Calculated properties

compound; system; theory; harmonic frequency of the highest-energy normal mode [cm⁻¹]
[Co(C3H4N2)(OH)(H2O)4]2+ in water; "octahedral, singlet, ligand bound by 1 ring N, protonated at ring N; ligand, in any protonation state: pyrazole"; B3LYP-D4/C-PCM with no outer waters; 3793
[Ce(NH3)(OH)(H2O)7]³⁺ complex in water; capped square antiprismatic, singlet; B3LYP-D4/C-PCM with no outer waters; 3831
C3H3O4⁻ in aqueous solution; "singlet, closed by a hydrogen bond from an acidic OH to another of its oxygens, protonated at carboxyl O; ligand, in any protonation state: malonate"; B3LYP-D4/C-PCM with no outer waters; 3117
[Ru(C2H8N2)(OH)(H2O)3]2+ in water; "octahedral, doublet, ligand bound by 2 amine N; ligand, in any protonation state: ethylenediamine"; B3LYP-D4/C-PCM with no outer waters; 3808
aqueous [Cd(C6H4N3)(H2O)5]⁺ ion; "octahedral, singlet, ligand bound by 1 ring N; ligand, in any protonation state: benzotriazole"; B3LYP-D4/C-PCM with no outer waters; 3830
aqueous [Fe(H3SiO4)(OH)(H2O)4]⁺ ion; "octahedral, sextet, ligand bound by 1 O, protonated at O ×3; ligand, in any protonation state: silicate"; B3LYP-D4/C-PCM with no outer waters; 3818
[Pd(SO4)(H2O)3] in water; "square planar, singlet, ligand bound by 1 sulfuryl O; ligand, in any protonation state: sulfate"; B3LYP-D4/C-PCM with no outer waters; 3775
aqueous [Se(OH)3]⁺ ion; trigonal pyramidal, spin multiplicity 1; B3LYP-D4/C-PCM with no outer waters; 3661
aqueous [RuO2F2(OH)]⁻; trigonal bipyramidal, triplet; B3LYP-D4/C-PCM with no outer waters; 3693
[Ga(C5H5N)(H2O)5]³⁺ complex in water; "octahedral, singlet, ligand bound by 1 ring N; ligand, in any protonation state: pyridine"; B3LYP-D4/C-PCM with no outer waters; 3789
aqueous [Au(C2H9N2)(OH)]⁺ ion; "linear, singlet, ligand bound by 1 amine N, protonated at amine N; ligand, in any protonation state: ethylenediamine"; B3LYP-D4/C-PCM with no outer waters; 3785
[Cu(CH2N5)2]- (solvent: water); "linear, singlet, ligand bound by 2 ring N; ligand, in any protonation state: 5-aminotetrazolate"; B3LYP-D4/C-PCM with no outer waters; 3651
[MnF(H2O)5]2+ in water; octahedron, 2S+1 = 5; B3LYP-D4/C-PCM with no outer waters; 3807
CH6N⁺ cation in water; "singlet; ligand, in any protonation state: methylamine"; B3LYP-D4/C-PCM with no outer waters; 3497
aqueous [Ni(C2H3O3)(H2O)4]⁺ ion; "octahedral, triplet, ligand bound by 1 alcohol OH and 1 carboxyl O, protonated at coordinated alcohol O; ligand, in any protonation state: glycolate"; B3LYP-D4/C-PCM with no outer waters; 3826
[AgCl3]²⁻ in aqueous solution; trigonal planar, singlet; B3LYP-D4/C-PCM with no outer waters; 191
[AsO3(HO2)]²⁻ in aqueous solution; "tetrahedral, singlet, ligand bound by 1 O, protonated at O; ligand, in any protonation state: peroxide"; B3LYP-D4/C-PCM with no outer waters; 3253
[NbO(C2H4NO2)(OH)2(H2O)] in water; "distorted octahedral, singlet, ligand bound by 1 amine N and 1 carboxyl O; ligand, in any protonation state: glycinate"; B3LYP-D4/C-PCM with no outer waters; 3834
[As(HPO4)(OH)4]- (solvent: water); "trigonal bipyramidal, singlet, ligand bound by 1 phosphoryl O, protonated at phosphoryl O; ligand, in any protonation state: phosphate"; B3LYP-D4/C-PCM with no outer waters; 3772
[In(C2H4N4)(H2O)5]³⁺ complex in water; "octahedral, singlet, ligand bound by 1 ring N, protonated at ring N; ligand, in any protonation state: 3-amino-1,2,4-triazole"; B3LYP-D4/C-PCM with no outer waters; 3795
C6H15NO3 in water; "singlet, protonated at alcohol O ×3; ligand, in any protonation state: triethanolamine"; B3LYP-D4/C-PCM with no outer waters; 3801
[Ti(C2H7O7P2)(OH)(H2O)3]2+ in water; "octahedral, singlet, ligand bound by 2 phosphoryl O, protonated at alcohol O and phosphoryl O ×3; ligand, in any protonation state: 1-hydroxyethane-1,1-diphosphonate"; B3LYP-D4/C-PCM with no outer waters; 3807
[Ga(C2H3N3)(H2O)5]³⁺ complex in water; "octahedral, singlet, ligand bound by 1 ring N, protonated at ring N; ligand, in any protonation state: 1,2,3-triazole"; B3LYP-D4/C-PCM with no outer waters; 3785
[Pt(OH)5(H2O)]- (solvent: water); six-coordinate octahedral, total spin 0; B3LYP-D4/C-PCM with no outer waters; 3781